Calculated properties

At the DFT (r2SCAN) level, Ta2Mg3O8 [C2/c, no. 15] shows a highest polar longitudinal frequency of 841 cm-1.
At the r²SCAN+U and HSE06 level, alluaudite-type NaMnFe2P3O12 shows a highest polar longitudinal frequency of 1182 cm-1.